First-principles data

## Sn3S2Se4 (space group P-3m1), +3% biaxial strain in the (0001) plane
PET-OMAD-S+D3(BJ) (machine-learned potential) results
remark: doubtful: it relaxed to a cell whose proportions differ from the given one's by over 8%
mean atomic volume: 22.8 Å³ per atom

## tetragonal ordered BeSe₀.₅Te₀.₅ (space group No. 122), biaxial ε_∥ = +1.5%, (100) plane
B3PW91 results
calculated lowest direct bandgap: 3.481 eV

## Hf2MoAg (space group Fm-3m)
sX-LDA results
density of electronic states g(E) within roughly 0.2 eV on either side of the Fermi level: 0.618 states/eV per atom
average electron speed at the Fermi level: 4.679 10⁵ m/s

## cubic YZrAl₄ (space group No. 216)
HSE06 hybrid DFT results
calculated energy gap: 0.00 eV

## orthorhombic Pd₃Pt₂AuIn₆ (space group No. 71)
HSE06 hybrid DFT results
density of electronic states g(E) within roughly 0.4 eV on either side of the Fermi level: 0.256 states/eV per atom

## tetragonal Sr₂Mn₂OSe₂F₂ (space group No. 139), under 12 GPa pressure
DFT (PBEsol) results
lowest zone-centre optic mode frequency (negative when imaginary): 116.7 cm-1

## trigonal KNaAu₂Te₂ (space group No. 164)
DFT (PBEsol) results
mean atomic volume: 28.2 Å³ per atom

## monoclinic Hf₂TiS₅Se (space group No. 8)
rVV10 results
formation energy per atom: -1.54 eV atom⁻¹

## rhombohedral Ba₃Y₄O₉ (space group No. 148)
DFT (PBEsol) results
bulk modulus B_0: 113 GPa

## MgCd4S2Se3 (space group Imm2), +1.5% biaxial strain in the (001) plane
r2SCAN meta-GGA results
ε(0): 9.1

## monoclinic TiMoS₃Se (space group No. 8)
r²SCAN+rVV10 results
ρ: 4.623 g cm⁻³
mean distance to the closest neighbouring atom: 2.418 Å
a: 13.24 Å
lattice parameter b: 3.319 Å
cell length c: 5.774 Å
β angle of the conventional unit cell: 115.4 degrees

## CsMg3ZnPAs2 (space group Pmm2)
DFT-LDA results
CBM effective mass: 0.29 m0

## hexagonal SrLiAs (space group No. 187)
evGW0@r²SCAN results
calculated energy gap: 1.48 eV

## trigonal GeSi₂ (space group No. 164), biaxial ε_∥ = +3%, (0001) plane
DFT (PBEsol) results
remark: doubtful: two programs disagree under PBEsol
lattice thermal conductivity in the c direction at 300 K: 45.07 W/mK

## trigonal Rb₂NaRhBr₆ (space group No. 164)
PET-MAD-S 1.6 (machine-learned potential) results
bulk modulus B_0: 11 GPa

## hexagonal Be₂Ta (space group No. 191)
DFT (PBEsol) results
mean atomic volume: 11.2 Å³ per atom